DFT results

With RPBE//rev-vdW-DF2, we obtain for H–P bond cleavage in adsorbed PH, leaving H* and P*, on RuAl(110) with mixed Al/Ru termination an activation energy from the adsorbed reactant of 0.37 eV. With PBEsol on HSE06 geometries, we obtain for a complex of a Zn atom occupying an In lattice site and an Al atom occupying an In lattice site (Zn_In–Al_In) in bixbyite In2O3 (charge 0, spin 1/2, on the In site with 6 O at a mean 2.18 Å and the In site with 6 O at a mean 2.19 Å, about C1 symmetry, nucleus: In with 6 O at 2.12 to 2.24 Å, 2.24 Å from the atom with the most spin) (remark: a lower, rearranged state exists; the isotropic part lacks core polarization) a ¹¹⁵In isotropic hyperfine constant of -92.9 MHz and a ¹¹⁵In dipolar hyperfine coupling T (A∥ = A_iso + 2T) of -2.12 MHz. Calculations on the Ti(CH3CH(CH3)O)3* → Ti(CH3CH(CH3)O)2* + CH3CH(CH3)O* step on a Ti5Si3(0001) slab with Si/Ti termination with rev-vdW-DF2 (remark: this method puts whole depositions too far uphill; the program warned about an electronic state) yield a reaction energy for separately adsorbed reactants and products of -0.69 eV. With HSE06+rVV10 on r2SCAN+rVV10 geometries, we obtain for one magnesium atom on free-standing monolayer 1H-MoSe2 with a vacancy of one molybdenum and three of its selenium neighbours (cut from the upper face) (relaxed adsorption geometry, approach from above, periodic sheet of 77 atoms) a highest occupied eigenvalue aligned to the electrostatic vacuum potential on the atom's side of -5.63 eV and an E_LUMO vs. vacuum level on the side with the atom of -4.66 eV. With PBEsol ΔSCF on r2SCAN+rVV10 geometries, we obtain for a C atom (in C2H5Zn; bonded to 2 H, C and Zn) of the adsorbed product of the step Ge-H* + ZnEt2 → Ge-ZnEt* + C2H6 on Ge(100)-(2×1):H with H–Ge–Ge–H dimers (coverage = 0.78/nm2) (remark: its lab check passed, but had no case like this; the product may have lower forms) a C 1s binding energy (referenced to the vacuum level of the adsorbate-free surface, calibrated to one measured line) of 288.52 eV. Calculations on the band of the Si-O stretch of O bonded to two Al and Si (one mode per cell) at the reacting site after the step O-H* + Si(nPr)Cl3 → O-Si(nPr)Cl2* + HCl on hydroxylated α-Al2O3(0001) with a bridging OH density of 15.3 nm⁻² (1.4 nm² supercell) with GGA-PBEsol (remark: such values missed their lab check in r2SCAN+rVV10; the product may have lower forms) yield a ν̃_harm of 942 cm⁻¹. With ωB97M-V/SMD//B3LYP-D4, we obtain for Sn-O bond breaking by H3PO4(aq) in SnO2 modeled as a Sn(OH)3-OSn(OH)3 cluster (1 further explicit water, etchant at 1 mol/L, an alternative to the lowest path found, a path on which the metal first binds the new group) (remark: this method missed its lab check; the metal has fewer neighbors than in many solids, so may react far more easily than its film; the metal may hold too few waters; ωB97M-V's barriers on metals are below measured ones; forms with a further bridge, which can be much lower, were left out) a largest free energy barrier at 25 °C measured from the reactants or any preceding minimum of 48.4 kJ/mol. Calculations on the F-O pair (both atoms off-center substitutionals on Ir sites) in Ir (space group Fm-3m) (108-atom supercell, d(F–O) = 2.56 Å, site separation 2.72 Å, no common host neighbours, F coordinated by 2 Ir, O by 3 Ir) with RPBE on rescaled r2SCAN geometries (remark: the same calculation in r2SCAN missed its lab check on indium's pairs in Cu and Ag; may include binding to the vacancies beside the guests; the interaction reaches far, so further shells and periodic images may matter) yield a binding energy (positive for attraction) of 1.323 eV. With r²SCAN, we obtain for Sn replacing Si near the interface of Si4O5N2 on Si(001) (1.2 Å deep in the a-Si4O5N2 layer measured from interface 2, bonded to 1 N and 3 O) (remark: one site in one model; one charge is only metastable; includes a wider rearrangement of the stack; the same calculation in HSE06 missed its lab check) an E_t − E_v (0/-1), Si of 2.64 eV and an E_t − E_v (0/-2), Si of 1.57 eV. With r2SCAN-D4//ωB97X-D3(BJ), we obtain for gaseous As(SMe)3 (name: tris(methanethiolato)arsine) (remark: not checked against measurements) an IE_v of 8.04 eV, an adiabatic ionisation energy of 7.79 eV, an adiabatic EA of 0.56 eV and an anion vertical electron detachment energy (VEDE) of 1.61 eV. Calculations on the band of the scissor of NH2 bonded to Si (one mode per cell) at the reacting site after the step N-H* + HfCl4 → N-HfCl3* + HCl on (0001) surface of β-Si3N4 bearing 6.0 NH2 and 6.0 NH per square nanometer (1.5 nm² supercell) with GGA-PBEsol (remark: not checked against measurements; the product may have lower forms; rough, from few k-points) yield an in-plane infrared intensity I_x + I_y per cell of 16 km/mol. With r2SCAN ΔSCF on r2SCAN+rVV10 geometries, we obtain for a surface F atom (bonded to Si, and to Al of the adsorbate; 0.1 Å above the adsorbate-free surface's top heavy atom) beside intact adsorbed AlMe3 on Si(100)-(2×1):F with F–Si–Si–F dimers (coverage = 0.85/nm2) (remark: its lab check passed, but had no case like this; at best metastable, as a reacted form is lower) a F 1s binding energy (referenced to the vacuum level of the adsorbate-free surface, calibrated to one measured line) of 692.57 eV. Calculations on the Σ = 5 (210) symmetric tilt boundary about [001] in fcc copper decorated with substitutional chlorine (1 Cl/(0.14 nm² GB), tension ⊥ GB, T = 0 K, fixed lateral cell, 30-site bicrystal, min. width 3.6 Å, GB–GB distance 12 Å, ε vs. clean bicrystal length, tension > 0) with GGA-PBEsol yield a normal stress at 33.75% elongation of 15.0 GPa. Calculations on the reaction Ti(CH3)2Cp2(g) + NH3(g) → TiN(s) + 2 CpH(g) + CH3(g) + CH4(g) with r2SCAN+rVV10//rev-vdW-DF2 (remark: this method missed its lab check, putting depositions too far uphill) yield a ΔE_elec of reaction of 0.06 eV, a free energy of reaction, ΔG_r, at 200 °C and a partial pressure of 1 bar for each gas of -1.61 eV, a free energy of reaction, ΔG_r, at 300 °C and a partial pressure of 1 bar for each gas of -1.91 eV and a free energy of reaction, ΔG_r, at 400 °C and a partial pressure of 1 bar for each gas of -2.19 eV. With DD-PBE0 on HSE06 geometries, we obtain for a Nb atom occupying a Ga lattice site (Nb_Ga) in zinc blende GaP (space group F-43m) (charge +1, spin 1/2, about D2d symmetry, nucleus: P with 4 Ga at 2.35 to 2.36 Å, 5.96 Å from the atom with the most spin, mean of 8 alike) (remark: the isotropic part lacks core polarization) an isotropic ³¹P hyperfine coupling constant of 6.34 MHz and an anisotropic part of the ³¹P hyperfine tensor, (A∥ − a_iso)/2 of 1.02 MHz. Calculations on a Mo vacancy near the interface of amorphous HfO2 on monolayer MoS2 (interface 1, 3.0 Å into the single-layer MoS2, bonded to 6 S) with HISS (remark: one site in one model; shallow levels aren't counted; includes a wider rearrangement of the stack; the carrier is trapped on other atoms nearby) yield a charge state of lowest formation energy for E_F at the MoS2 monolayer VBM of 3 e and a charge state with the lowest formation energy for E_F at the CBM of ML MoS2 of -2 e.